DFT results

* Sc-doped antipolar orthorhombic Pbca ZrO2 with 6.25% Sc on the cation sites and 1.56% charge-compensating O vacancies on the O sites, epitaxially strained to the (111) plane of the polar phase at -1% biaxial strain, in its own lowest-energy orientation, single Zr30Sc2O63 SQS: DFT-LDA (remark: not checked against measurements) relative energy (polar Pca2_1 film = 0) -11.8 meV per formula unit
* monoclinic hafnia (P2_1/c), Y_{Hf} center, charge 0, spin 1/2, about C1 symmetry, nucleus: Hf with 7 O at 2.05 to 2.25 Å, 3.52 Å from the atom with the most spin: HSE06 hybrid DFT (remark: a lower, rearranged state exists; the isotropic part lacks core polarization) smallest-magnitude principal value of the ¹⁷⁷Hf hyperfine tensor -2.27 MHz, ¹⁷⁷Hf principal hyperfine coupling constant (middle by magnitude) -2.36 MHz, largest-magnitude principal value of the ¹⁷⁷Hf hyperfine tensor -2.46 MHz
* fluorinated In2O3(111) surface of the bixbyite phase at a F coverage of 3.4 nm⁻², reaction In(acac)* + F* + Hacac(g) → In(acac)2* + HF(g) at a top In atom (originally bonded to 3 O and 3 F), 1.78 nm² supercell: RPBE//r2SCAN+rVV10 (remark: not checked against measurements; a state may be metastable) ΔE of ligand uptake 1.58 eV
* gaseous Ta(O)Me, name: methyloxotantalum: ωB97M-V//ωB97X-D3(BJ) (remark: spin-contaminated) triplet energy relative to the singlet (without ZPE) 0.15 eV